Calculated properties

Calculations on In<sub>2</sub>TeSe (space group Pmn2<sub>1</sub>) with MACE-MPA-0 (machine-learned potential) yield a Hill shear modulus of 9.76 GPa, a Hill Young's modulus E<sub>H</sub> of 24.94 GPa, an ω<sub>max</sub>(Γ) of the simulation cell of 194.4 cm⁻¹, a mixing enthalpy with respect to Pnnm InSe and Pnnm InTe of 11.01 meV atom⁻¹, an isotropic Poisson ratio (VRH) of 0.277 and a longitudinal acoustic velocity (polycrystalline average) of 2.356 km/s.

Calculations on Mo<sub>2</sub>ZrTiO<sub>8</sub> (space group C222) with PET-OMat-S (machine-learned potential) yield a Hill shear modulus of 40.75 GPa, a Hill Young's modulus E<sub>H</sub> of 113.0 GPa, an ω<sub>max</sub>(Γ) of the simulation cell of 740.8 cm⁻¹, an isotropic Poisson ratio (VRH) of 0.386, a longitudinal acoustic velocity (polycrystalline average) of 6.793 km/s and a S-wave velocity of the polycrystalline material of 2.924 km/s.

Calculations on Cd<sub>2</sub>Bi<sub>2</sub>S<sub>4</sub>IBr (space group Cm) with MACE-MPA-0 (machine-learned potential) yield a Hill shear modulus of 13.71 GPa, a Hill Young's modulus E<sub>H</sub> of 34.45 GPa, an ω<sub>max</sub>(Γ) of the simulation cell of 301.7 cm⁻¹, a mixing enthalpy with respect to C2/m CdBiS<sub>2</sub>Br and C2/m CdBiS<sub>2</sub>I of -0.244 meV atom⁻¹, an isotropic Poisson ratio (VRH) of 0.256 and a longitudinal acoustic velocity (polycrystalline average) of 2.664 km/s.

Calculations on HfTiNbN<sub>3</sub> (space group Imm2) with PET-OMat-S (machine-learned potential) yield a Hill shear modulus of 124.6 GPa and a Hill Young's modulus E<sub>H</sub> of 323.6 GPa.

With SevenNet-l3i5 (machine-learned potential), we obtain for Zr<sub>2</sub>SnGeO<sub>8</sub> (space group P2/m) a Hill shear modulus of 87.22 GPa, a Hill Young's modulus E<sub>H</sub> of 227.3 GPa, an ω<sub>max</sub>(Γ) of the simulation cell of 731.7 cm⁻¹ and a mixing enthalpy with respect to P2/m Sn<sub>3</sub>GeO<sub>8</sub> and P2/m Zr<sub>3</sub>GeO<sub>8</sub> of 4.991 meV atom⁻¹.

With GGA-PBEsol, we obtain for ZnCd3S4 (space group P-43m) a Hill shear modulus of 20.58 GPa, a Hill Young's modulus E<sub>H</sub> of 55.89 GPa, a mixing enthalpy with respect to F-43m CdS and F-43m ZnS of 9.933 meV atom⁻¹, an isotropic Poisson ratio (VRH) of 0.358, a longitudinal acoustic velocity (polycrystalline average) of 4.430 km/s and a S-wave velocity of the polycrystalline material of 2.085 km/s.

Calculations on In2TeS2 (space group Imm2) with PET-OMAD-S (machine-learned potential) yield a Hill shear modulus of 7.74 GPa, a Hill Young's modulus E<sub>H</sub> of 20.95 GPa, an ω<sub>max</sub>(Γ) of the simulation cell of 282.2 cm⁻¹ and a mixing enthalpy with respect to Imm2 In<sub>2</sub>Te<sub>3</sub> and Imm2 In<sub>2</sub>S<sub>3</sub> of 11.78 meV atom⁻¹.

Calculations on MgZn<sub>5</sub>O<sub>6</sub> (space group P31m) with rigid-ion Morse (force field) yield a Hill shear modulus of 37.52 GPa, a Hill Young's modulus E<sub>H</sub> of 103.6 GPa, an elastic stiffness coefficient c<sub>11</sub> of 205.3 GPa, an elastic stiffness coefficient c<sub>12</sub> of 135.4 GPa, an elastic stiffness coefficient c<sub>13</sub> of 117.5 GPa and an elastic stiffness coefficient c<sub>33</sub> of 167.2 GPa.

Calculations on Cd<sub>8</sub>TeSe<sub>6</sub>S (space group F-43m) with Stillinger-Weber (force field) yield a Hill shear modulus of 30.30 GPa, a Hill Young's modulus E<sub>H</sub> of 76.32 GPa, an ω<sub>max</sub>(Γ) of the simulation cell of 334.1 cm⁻¹, a mixing enthalpy with respect to P-43m Cd<sub>4</sub>Se<sub>3</sub>S and P-43m Cd<sub>4</sub>TeSe<sub>3</sub> of 6.182 meV atom⁻¹, an isotropic Poisson ratio (VRH) of 0.260 and a longitudinal acoustic velocity (polycrystalline average) of 4.056 km/s.

With EAM (force field), we obtain for Pd<sub>2</sub>Au<sub>3</sub>Ag (space group C2/m) a Hill shear modulus of 35.97 GPa, a Hill Young's modulus E<sub>H</sub> of 100.7 GPa, an isotropic Poisson ratio (VRH) of 0.399, a longitudinal acoustic velocity (polycrystalline average) of 3.704 km/s, a S-wave velocity of the polycrystalline material of 1.516 km/s and a Θ<sub>D</sub> (elastic) of 202.2 K.

Calculations on La2YLuO6 (space group P3m1) with GGA-PBEsol yield a Hill shear modulus of 35.97 GPa, a Hill Young's modulus E<sub>H</sub> of 99.06 GPa, an elastic stiffness coefficient c<sub>11</sub> of 224.6 GPa, an elastic stiffness coefficient c<sub>12</sub> of 149.2 GPa and an elastic stiffness coefficient c<sub>13</sub> of 90.17 GPa.

With PET-OMat-S (machine-learned potential), we obtain for Fe<sub>4</sub>AlGaO<sub>8</sub> (space group F-43m) a Hill shear modulus of 69.59 GPa, a Hill Young's modulus E<sub>H</sub> of 179.8 GPa, an ω<sub>max</sub>(Γ) of the simulation cell of 662.0 cm⁻¹, a mixing enthalpy with respect to Fd-3m Fe<sub>2</sub>AlO<sub>4</sub> and Fd-3m Fe<sub>2</sub>GaO<sub>4</sub> of 2.013 meV atom⁻¹, an isotropic Poisson ratio (VRH) of 0.291 and a longitudinal acoustic velocity (polycrystalline average) of 6.858 km/s.

Calculations on B<sub>3</sub>PN<sub>2</sub> (space group Cmc2<sub>1</sub>) with MACE-MPA-0 (machine-learned potential) yield a Hill shear modulus of 107.5 GPa, a Hill Young's modulus E<sub>H</sub> of 273.2 GPa, an ω<sub>max</sub>(Γ) of the simulation cell of 665.6 cm⁻¹, a mixing enthalpy with respect to P63mc BN and P63mc BP of 546.1 meV atom⁻¹, an isotropic Poisson ratio (VRH) of 0.271 and a H<sub>V</sub> (empirical estimate) of 16.23 GPa.

With SevenNet-0 (machine-learned potential), we obtain for InGa2Sb3 (space group Cm) a Hill shear modulus of 13.80 GPa, a Hill Young's modulus E<sub>H</sub> of 36.93 GPa, an isotropic Poisson ratio (VRH) of 0.338, a H<sub>V</sub> (empirical estimate) of 2.083 GPa, a longitudinal acoustic velocity (polycrystalline average) of 3.255 km/s and a S-wave velocity of the polycrystalline material of 1.609 km/s.

Calculations on PtPd<sub>3</sub>Ge<sub>2</sub>Si<sub>2</sub> (space group Pm) with PET-OMat-S (machine-learned potential) yield a Hill shear modulus of 53.21 GPa, a Hill Young's modulus E<sub>H</sub> of 141.3 GPa and an isotropic Poisson ratio (VRH) of 0.328.

With SevenNet-l3i5+D3(BJ) (machine-learned potential), we obtain for YInH<sub>6</sub>O<sub>6</sub> (space group P-6) a Hill shear modulus of 8.19 GPa, a Hill Young's modulus E<sub>H</sub> of 23.50 GPa, an ω<sub>max</sub>(Γ) of the simulation cell of 3700 cm⁻¹ and an isotropic Poisson ratio (VRH) of 0.434.